Calculated properties

## InSiS<sub>3</sub> (P-31m, no. 162), +1% isotropic strain within the (0001) plane
r2SCAN+D4 results
volume: 22 Å3/atom